Calculated properties

Q: What does PBEsol+SOC give for VPt3 in P63/mmc, No. 194 (spin polarization neglected) (remark: doubtful: it includes the strain energy of another functional's geometry)?
A: The relative energy vs. FM start is -12.54 meV per V atom.